Computed values

DFT-PBEsol gives Mg6SnAl [P4/mmm, #123] a lowest optical phonon frequency at Γ (imaginary shown as negative) of 86.10 cm-1.

DFT-PBEsol gives Nb5B6 [Cmmm, #65] (-1.6% biaxial strain in the (100) plane) a DOS within ~0.4 eV of E_F of 0.264 states/eV per atom, an energy relative to the unstrained structure of 10.87 meV atom⁻¹ and a mean biaxial stress (tension positive) of -10.54 GPa.

DFT-r2SCAN predicts that PbAg2GeO4 [I222, #23] has a volumetric mass density of 7.829 g/cm^3, an average nearest-neighbor distance of 2.008 Å, a lattice parameter a of 5.946 Å, a b-axis lattice constant of 6.036 Å, a lattice parameter c of 6.614 Å and a Pb-site bond length averaged over the 4 nearest neighbours of 2.666 Å.

HSE06+D3 gives C4F6 [R-3m] (+3% biaxial strain in the (0001) plane) (remark: doubtful: two programs disagree under rVV10) a lattice parameter a of 7.985 Å and a lattice parameter c of 8.014 Å.

DFT-HSE06 gives Cs2CaCd2S4 [C2/m, #12] a computed E_g (direct) of 2.992 eV and a direction-averaged hole mass m_h (harmonic mean) of 0.914 m_0.

DFT-PBEsol gives LaLi3Al2 [P6/mmm, #191] a DOS within ~0.2 eV of E_F of 0.717 states/eV per atom.

DFT-PBEsol predicts that AgZnTaO4 [I-4, #82] has an E_f of -1.73 eV per atom.

LAK gives YSc2In2N5 [R3m, #160] an average electron effective mass of 0.61 m_0.